Computed values

According to r²SCAN, SmHg2 (P6/mmm) has a mean atomic volume of 24.6 Å³/atom.